Simulation summary

* monoclinic Ba2 O6 Rh1 Ru1 (C2/m, monoclinic): r2SCAN electron density of states mass 6.5 m_e, effective density of conduction states at 300 K 4.2e+20 per cm³, distance to the next conduction band of its spin 0.04 eV, distance to the conduction bottom of the other spin 0.37 eV, hole mass 1.6 m_e, hole density of states mass 1.4 m_e
* orthorhombic Ga6 Mn6 Sc1 (Imm2, orthorhombic): r2SCAN formation energy -0.28 eV per atom
* tetragonal Al1 Hf1 N1 Ti2 (P4/mmm, tetragonal): r2SCAN plasma frequency 1.93 eV, rms Fermi velocity 2.00 ×10⁵ m/s, resistivity times mean free path 30.0 ×10⁻¹⁶ Ω m², lowest plasma frequency 1.87 eV, highest plasma frequency 1.96 eV, resistivity times mean free path along best axis 28.1 ×10⁻¹⁶ Ω m²
* monoclinic Ac2 Bi4 La1 Th1 (P2/m, monoclinic): r²SCAN+rVV10 formation energy -1.17 eV per atom
* monoclinic Au1 Br1 Cs4 I2 (P2/m, monoclinic): r²SCAN+rVV10 electron density of states mass 1.7 m_e, effective density of conduction states at 300 K 5.4e+19 per cm³, distance to the next conduction band 0.30 eV, hole mass 4.0 m_e, hole density of states mass 4.3 m_e, effective density of valence states at 300 K 2.2e+20 per cm³
* CaYS2 (P4/mmm): r2SCAN mean Bader basin volume (Ca) 12.8 Å³, mean Bader basin volume (Y) 15.7 Å³, mean Bader basin volume (S) 29.3 Å³
* orthorhombic Si3 Sr2 Zn1 (Fmmm, orthorhombic): r2SCAN colour CIELAB (L*) 63, colour CIELAB (a*) -1, colour CIELAB (b*) -15, colour CIELAB (C*) 15
* orthorhombic Ba1 Rh1 Zn4 (Pmma, orthorhombic): r2SCAN colour CIELAB (L*) 78, colour CIELAB (a*) 4, colour CIELAB (b*) 3, colour CIELAB (C*) 5
* LaAu3Ga2 (C2/m): r2SCAN nearest neighbours (Ga–Ga) 2.49 Å, nearest neighbours (Au–Ga) 2.55 Å, nearest neighbours (La–Au) 3.27 Å
* Ca2AgAu6 (P-3m1): r2SCAN elastic constant (C11) 92.5 GPa, elastic constant (C12) 89.2 GPa, elastic constant (C13) 92.1 GPa, elastic constant (C33) 108 GPa, elastic constant (C44) 5.3 GPa, elastic constant (C14) 2.9 GPa
* CaMg3Ga2 (Immm): r2SCAN volume 22.5 Å³ per atom
* K2PbP4O12 (I-4): r2SCAN mean Bader charge (K) 0.90 e, mean Bader charge (Pb) 1.58 e, mean Bader charge (P) 3.85 e, mean Bader charge (O) -1.57 e
* cubic Fe1 K2 O6 Pu1 (Fm-3m, cubic): r²SCAN+U volume 13.1 Å³ per atom
* SrP2 (P21/c): r²SCAN shifted to the HSE06 gap refractive index at long wavelengths 2.90, electronic permittivity 8.41, refractive index at 589 nm 3.61, birefringence at long wavelengths 0.394, birefringence at 589 nm 0.920, onset of direct absorption at 1 per μm 1.90 eV
* CaIr2In5 (Immm): r2SCAN states at Fermi level with spin-orbit coupling 0.43 per eV per atom
* MgHgCl2 (R-3m): r²SCAN+rVV10 volume 27.5 Å³ per atom
* La21Mn8Sn7C12 (Fm-3m), 119Sn Mössbauer spectrum: r2SCAN mean isomer shift against CaSnO3 or SnO2 1.86 mm/s
* CsCl-type MnRh: r2SCAN plasma frequency 3.83 eV, rms Fermi velocity 3.03 ×10⁵ m/s, resistivity times mean free path 11.4 ×10⁻¹⁶ Ω m²
* tetragonal Pd1 Th2 (I4/mcm, tetragonal): r2SCAN permittivity at 633 nm (ε1) -17, permittivity at 633 nm (ε2) 29
* hexagonal Ge1 Ir2 Mg4 Si1 (P-6m2, hexagonal): r2SCAN reflectance (450 nm) 50 %, reflectance (550 nm) 50 %, reflectance (633 nm) 50 %, reflectance (650 nm) 49 %
* Rb3NbPo2Se2 (Fmm2): r²SCAN+rVV10 electrons per atom (filled shells, Se 4p) 4.7, band centre from the valence band top (filled shells, Se 4p) -1.87 eV
* rhombohedral Sc1 Se3 Y1 (R3, rhombohedral): r²SCAN+SOC valence split off energy 0.42 eV, valence spin splitting 0.00 meV, valence spin splitting coefficient α 0.05 eV Å, conduction spin splitting 5 meV
* hexagonal Ga2 Gd1 (P6/mmm, hexagonal): r2SCAN log moment slope with log volume 0.03, hydrostatic bulk modulus 77.4 GPa
* monoclinic Ba7 Sr6 (Cm, monoclinic): r2SCAN formation energy 0.08 eV per atom